Calculated properties

(dimethylamino)trimethylsilane adsorbed on amorphous SiO2 surface bearing 4.1 OH groups per nm² (A = 1.45 nm² per cell) was studied in optB88-vdW//r2SCAN+rVV10 (remark: not checked against measurements; one patch of a glass that a learned potential made; the slab has a lower form), where its molecular ΔE_ads (negative for binding) equals -1.30 eV. Mo(C6H6)2 adsorbed on a full inhibitor layer of butanethiol (bound by BuSH → C4H9* + S* + ½ H2; 2.7 per nm²) on clean (110) facet of W (A = 1.48 nm² per cell) was studied in r2SCAN+rVV10 (remark: not checked against measurements; a structure isn't fully relaxed), where its molecular ΔE_ads (negative for binding) equals -0.80 eV.